* ($\bar{1}$11)-oriented monoclinic HfO$_{2}$ after surface hydroxylation (2.3 × 10¹⁴ terminal and 2.3 × 10¹⁴ bridging OH groups/cm²), surface Hf atom (bonded to 6 O, and to Cl of the adsorbate; 1.9 Å below the adsorbate-free surface's top heavy atom; one of 2 alike) beside the adsorbed product of the step O-H* + Si2Cl6 → O-Si(SiCl3)Cl2* + HCl (SiCl3 = trichlorosilyl), θ = 0.76 nm⁻²: r²SCAN+rVV10 (remark: the product may have lower forms) length of the shortest hafnium–oxygen bond 2.02 angstrom, maximum bond distance r$_{max}$(Hf–O) 2.32 angstrom, hafnium–chlorine bond distance to the adsorbate 2.70 angstrom